Computed values

KYNa₂I₅Br [P1] | r2SCAN+D3(BJ)-ATM | m_e* 2.39 mₑ
Ga₄YBN₆ [P3m1] | PBEsol | m_e* 0.22 mₑ
magnesium aluminum selenide MgAl₂Se₄ [Cccm] | PBEsol | m_e* 0.16 mₑ
Pb₂Cs₂Br₃Cl₃ [Cm] | LDA (remark: doubtful: it relaxed to a cell whose proportions differ from the given one's by over 8%) | m_e* 0.65 mₑ
sodium tantalum nitride NaTaN₂ [I-42d] | MS-B86bl | m_e* 0.72 mₑ
Os₄Si₃Ge [R3] | HSE06 | m_e* 1.41 mₑ
potassium azide [R-3m] | MVS (remark: doubtful) | m_e* 1.13 mₑ
AgAlSSe [I212121] | HSE06 | m_e* 0.20 mₑ
Pb3HgSe2Te2 [R-3m] | BEEF-vdW | m_e* 0.17 mₑ
B₃AlP₂Sb₂ [P3m1] | HISS | m_e* 0.32 mₑ
thallium cadmium rhodium chloride TlCdRhCl₆ [P312] | PBEsol | m_e* 1.08 mₑ
intermetallic LiTiPtIn [F-43m] | LMBJ | m_e* 2.72 mₑ
CsAuTe2Se [C2/c] | r2SCAN | m_e* 0.87 mₑ
lead tin zinc sulfide PbSn₂ZnS₄ [Cm] | r2SCAN-L (remark: doubtful) | m_e* 0.42 mₑ
AgCd2InS4 [I-42m] | r2SCAN | m_e* 0.14 mₑ
CdB₂PbO₆ [R-3] | LDA+U | m_e* 0.49 mₑ
Si₃Ge₃N₈ [Cc] | LDA | m_e* 0.45 mₑ
Cs₄Br₂IClF₄ [Amm2] | LDA | m_e* 1.50 mₑ
NaInSnF6 [P312] | r2SCAN | m_e* 0.64 mₑ
K2Tl3InCl6 [C2] | r2SCAN+SOC (remark: doubtful) | m_e* 0.60 mₑ
Zn₆S₂Te₃Se [P1] | r2SCAN | m_e* 0.14 mₑ
Pb₄Se₂STe [Pm] | LDA (remark: doubtful: it relaxed to a cell whose proportions differ from the given one's by over 8%) | m_e* 0.41 mₑ
Ba2SrCaTe4 [Cmmm] | r2SCAN (remark: doubtful) | m_e* 0.38 mₑ
Ca2GaNbO6 [I4/m] | r2SCAN (remark: doubtful) | m_e* 2.21 mₑ
InBi₂AsTa₄O₁₆ [P1] | rVV10 (remark: doubtful) | m_e* 2.27 mₑ
CaSbS₂Br [C2/m] | rev-vdW-DF2 | m_e* 0.39 mₑ
barium gallium selenide BaGa₂Se₄ [I4/m] | PBEsol | m_e* 0.64 mₑ
sodium magnesium aluminum sulfide NaMg₂AlS₄ [I-42m] | r2SCAN | m_e* 0.29 mₑ
potassium calcium lead oxide K₂CaPbO₄ [P2/m] | r2SCAN | m_e* 0.38 mₑ
aluminum gallium oxide Al₃GaO₄ [P1] | vdW-DF2 | m_e* 0.36 mₑ
SnPb₂S₂Te [P3m1] | PBEsol (remark: doubtful: the gap is so narrow that the bands may be inverted) | m_e* 0.12 mₑ
Na₂SiSeO₆ [R3] | M11-L | m_e* 0.60 mₑ